Calculated properties

## bare Mo(110), reaction C3H9Si* → CH3* + C2H6Si* at a full inhibitor layer of (diethylamino)trimethylsilane (bound by SiMe3(NEt2) → C4H10N* + SiC3H9*; 1.3 per nm²), 1.54 nm² cell
transition-state theory on r²SCAN+rVV10 results
remark: this method missed its lab check on layers' densities and losses; faster ways of decomposing weren't searched; the product can fall back, so it assumes a further step that takes 1 s; the products may lie far above their lowest places; with estimated vibrations
lg(r_net / s⁻¹) per site, competing pathways excluded, T = 150 °C: -0.2
lg(r_net / s⁻¹) per site, competing pathways excluded, T = 250 °C: -0.2
lg(r_net / s⁻¹) per site, competing pathways excluded, T = 350 °C: -0.3
lg(r_net / s⁻¹) per site, competing pathways excluded, T = 450 °C: -0.3

## O-terminated TiN(111) (a complete O layer on the sites of the next N layer, H on a third of the O) carrying the product of O-H* + MoO2Br2 → O-MoO2Br* + HBr, H2 adsorbed, 0.93 nm² supercell, gas pressure 10 Pa
transition-state theory on r²SCAN+rVV10 results
remark: not checked against measurements; the reference surface relaxed to a lower form
log10 θeq of the intact molecule at 250 °C, neglecting reactions: -7.0